Calculated properties

single zinc adatom on suspended monolayer GaS without defects (at the relaxed adatom position) was studied in r2SCAN+rVV10, where its Bader charge of Zn equals 0.03 e, its Hirshfeld atomic spin moment, Zn equals 0.00 μ_B, its total magnetic moment equals 0 μ_B and its shortest Zn–S interatomic distance equals 3.71 Å.

the aqueous reaction SiF(OSiH3)3 + H2O → SiH3(OH) + SiF(OH)(OSiH3)2 (undissociated molecules at 1 mol/L in pure water, no explicit solvent) was studied in ωB97M-V/C-PCM//B3LYP-D4 (remark: checked against only a few measurements), where its ΔG at 25 °C equals 6.1 kJ mol⁻¹.

The initial uptake of bis(cyclopentadienyl)cobalt with no inhibitor on (100)-oriented Cu2O carrying 5.6 OH/nm² in bridge sites (simulating copper's native oxide) relative to an amorphous SiO2 substrate carrying 4.1 OH/nm² (precursor partial pressure 10 Pa) was studied in transition-state theory on HSE06-D3(BJ)//r2SCAN+rVV10 (no better than guessing on published processes) (remark: r2SCAN+rVV10 missed its lab check on sticking probabilities; first steps on ideal surfaces, not a film's selectivity; one patch of a glass that a learned potential made; the slab has a lower form; this approach missed its lab check on selectivity), where its lg of the uptake rate on surface-oxidised Cu relative to that on SiO2, at 150 °C equals -5.1, its lg of the uptake rate on surface-oxidised Cu relative to that on SiO2, at 250 °C equals -4.2 and its lg of the uptake rate on surface-oxidised Cu relative to that on SiO2, at 350 °C equals -3.5.

Cr on Si's site in alpha-quartz SiO2 (P3221) (charge -1, spin 3/2, about C2 symmetry, nucleus: Si with 4 O at 1.58 to 1.63 Å, 3.16 Å from the atom with the most spin, mean of 2 alike) was studied in DD-PBE0 on HSE06 geometries, where its spin density integrated over the atom's Voronoi cell equals 0.006 electrons.

F_Ti defect at a depth of 1.0 Å in Si-terminated C49-TiSi2(021) (axes a < c < b, F relaxes off the site) was studied in BEEF-vdW on rescaled rev-vdW-DF2 geometries (remark: the same calculation in rev-vdW-DF2 missed its lab check on pure metals; the real surface would probably be partly covered by its own adatoms; metastable, as the impurity lies over 1 eV lower away from the site), where its formation energy of substitutional F on the Ti site relative to HF(g) − 1/2 H2(g) and Ti(s) equals 2.77 eV and its seg. energy (ref. like site at depth 4.5 Å, negative favors this site) equals -1.51 eV.

Within rev-vdW-DF2, the surface reaction CHNH2* → CHNH* + H* on the Al-terminated γ-TiAl(110) surface is found to have a d(N–H) at the transition state for the bond being cleaved of 1.17 Å, an absolute value of the transition-state imaginary frequency, frozen slab of 302 cm^-1, a q_ads(TS), net Bader charge of -1.60 e and a zero-point energy contribution to the forward activation barrier of -0.11 eV.

Within LAK + Boltzmann transport with a constant mean free path, BaCu2As2 (I4/mmm) (r2SCAN structure) (remark: the same calculation in r2SCAN missed its lab check) is found to have a nH(295 K) from the magnitude of the mean Hall coefficient of 5.38 ×10²² cm⁻³ and a Hall mobility μH at 295 K per nanometer of mean free path of 0.751 cm²/(V s).

The reaction O-H* + Ru(EtCp)2 → O-Ru(EtCp)* + EtCpH (Ru(EtCp)2 = bis(ethylcyclopentadienyl)ruthenium) on amorphous WO3 with 4.1 OH per nm² (a model of tungsten's native oxide) (1.46 nm² cell, gas at 10 Pa) was studied in transition-state theory on r2SCAN+rVV10 (remark: not checked against measurements; one patch of a glass that a learned potential made), where its Arrhenius activation energy for desorption of the gaseous product at 250 °C equals 1.21 eV, its log10(A_des / s⁻¹) for the gaseous product at 250 °C equals 19.6 and its log10[k_des(product) (s⁻¹)] at 250 °C equals 7.9.

Within PW6B95-D3(BJ)//ωB97X-D3(BJ), the product complex of the gas-phase ligand exchange MoBr4 + AlH(CH3)2 → MoHBr3 + Al(CH3)2Br (triplet) (remark: not checked against measurements) is found to have a H − H(separated reactants) at 298 K of -128.6 kJ mol⁻¹.

Within HSE06, interstitial Zn in diamond-cubic Ge (Fd-3m) (remark: an unsure finite-size correction; a lower state may be missing; spin-orbit coupling matters here, and is left out; this method missed its lab check) is found to have a charge-state transition level (0/+) referenced to the VBM of 0.47 eV and a charge-state transition level (0/+) under the CBM of 0.28 eV.

Within PBE0-D3(BJ)//ωB97X-D3(BJ), the gas-phase adduct of SiH2Cl2 with N2H4 preceding protonolysis to SiH2ClNHNH2 and HCl (multiplicity = 1) (remark: not checked against measurements) is found to have a H − H(separated reactants) at 298 K of -28.9 kJ mol⁻¹.

Within r2SCAN+rVV10, the (001) surface of tetragonal (P42/nmc) Hf0.5Zr0.5O2 (indexed on the primitive cell, with water at a chemical potential of -1.5 eV from a free molecule's energy at 0 K, lowest termination found) (remark: not checked against measurements) is found to have a surface energy of 1.70 J/m² and a water coverage of 0 H2O per nm².

the reaction Pt(CH3)2(CO)2(g) + 1/2 Si2H6(g) → PtSi(s) + 2 CO(g) + 3/2 H2(g) + 2 CH3(g) was studied in CCSD(T) with measured sublimation enthalpies and rev-vdW-DF2's formation energy of the solid, where its reaction enthalpy at 298 K equals 1.44 eV.

HCl on hydroxylated m-ZrO2(-111) (2.3 terminal OH, 2.3 bridging OH, 2.3 H2O per nm²) (molecular adsorbate, areal density 0.75 nm⁻²) was studied in rev-vdW-DF2//r2SCAN+rVV10 (remark: not checked against measurements; at best metastable, as a reacted form is lower in r2SCAN+rVV10), where its ΔE_ads (negative means binding) equals -0.41 eV.

Within PBE0-D3(BJ)//ωB97X-D3(BJ), the gas-phase dissociation Rh(C5Me5)(cod) → Rh(cod) + C5Me5 (cod: 1,5-cyclooctadiene) (remark: not checked against measurements) is found to have a BDE(0 K) of 3.83 eV.

the gas-phase dissociative ionization e⁻ + C6F12O → (CF3)2CFCO + C2F5⁺ + 2 e⁻ (parent molecule: perfluoro(2-methyl-3-pentanone)) was studied in ωB97M-V//ωB97X-D3(BJ), where its thermochemical threshold at 0 K equals 12.48 eV.

the yttrium germanide Y3Ge4 (Cmcm) (crystal structure from r²SCAN, cell edges a, b, c in order of increasing length) was studied in LAK + Boltzmann transport with a constant relaxation time (remark: the same calculation in r2SCAN missed its lab check on Hall coefficients for a constant mean free path), where its ordinary low-field Hall coefficient RH for B ∥ a at 295 K (negative for electrons) equals 6.70 ×10⁻¹⁰ m³/C, its ordinary low-field Hall coefficient RH for B ∥ b at 295 K (negative for electrons) equals 11.7 ×10⁻¹⁰ m³/C, its ordinary weak-field Hall coefficient at 295 K with the field along the c axis (negative for electron-like carriers) equals 10.4 ×10⁻¹⁰ m³/C and its ordinary Hall coefficient R0 in the weak-field limit at 295 K, averaged over directions (negative for electron-like carriers) equals 9.57 ×10⁻¹⁰ m³/C.

antifluorite diiridium phosphide (crystal structure from r2SCAN) was studied in LAK + Boltzmann transport with a constant mean free path (remark: the same calculation in r2SCAN missed its lab check; the lattice has imaginary phonons at 295 K in one or more functionals), where its nH(295 K) from the magnitude of the mean Hall coefficient equals 2.79 ×10²² cm⁻³ and its Hall mobility μH at 295 K per nanometer of mean free path equals 2.44 cm²/(V s).

The reaction CH3O3S* + H* → MeSO3H at a full inhibitor layer of methanesulfonic acid (bound by MeSO3H + OH* → CH3SO3* + H2O; 4.2 per nm²) on non-crystalline HfO2 with 6.7 surface OH groups per square nanometer (1.19 nm² surface unit cell) was studied in optB88-vdW//r2SCAN+rVV10 (remark: r2SCAN+rVV10 missed its lab check on layers' densities and losses; a higher saddle may lie on the way; one patch of a glass that a learned potential made), where its reaction barrier equals 1.13 eV.

Within DD-RSH-CAM, a germanium substitutional on yttrium in cubic yttria (at the 8a Wyckoff position with 6 O nearest neighbours, average distance 2.28 Å) (remark: the host's gap may be too wide; this method missed its lab check) is found to have a charge-state transition level (−/+) referenced to the VBM of 4.64 eV and a charge-state transition level (−/+) under the CBM of 2.44 eV.

Within HSE06, a vacancy of Al next to interstitial H in alpha-Al2O3 (R-3c) (charge 0, spin 1, about C1 symmetry, nucleus: Al with 6 O at 1.82 to 1.99 Å, 4.91 Å from the atom with the most spin) (remark: the ground state is unsure) is found to have a ²⁷Al CQ of 3.23 MHz, an EFG asymmetry parameter η of 0.38, a spin density integrated over the atom's Voronoi cell of -0.006 electrons, a l = 0 projected spin population in the atom's PAW sphere of -0.003 electrons, a p-orbital spin population in the atom's PAW sphere of -0.004 electrons and a d-projected spin magnetization within the atom's PAW sphere of -0.001 electrons.

Within HSE06, an added C atom (bonded to 1 C at 1.26 Å and 2 Si at 1.89 Å; 7.3 Å into the 4H-SiC from the interface) at interstitial C (charge +2; 7.3 Å into the 4H-SiC from the interface) in a stack of SiO2/4H-SiC(11-20) (remark: one small model of the interface) is found to have a ground-state intrinsic atomic orbital (IAO) charge on the carbon atom of -0.30 e.

Within r2SCAN, LiHg3 (P63/mmc) (r2SCAN structure) is found to have a Sharvin conductance per unit area through the (0001) plane of 0.641 ×10¹⁵ S/m², a Sharvin conductance per unit area through the (10-10) plane of 0.494 ×10¹⁵ S/m², a Sharvin conductance per unit area through the (11-20) plane of 0.511 ×10¹⁵ S/m² and a Sharvin conductance per unit area through the (10-11) plane of 0.607 ×10¹⁵ S/m².

Within ωB97M-V//ωB97X-D3(BJ), the gas-phase dissociation Ni(EtCp)(OH)⁺ → Ni(EtCp)⁺ + OH (remark: not checked against measurements; spin-contaminated; a ground state's spin is unsure) is found to have an energy of dissociation at 0 K of 2.91 eV.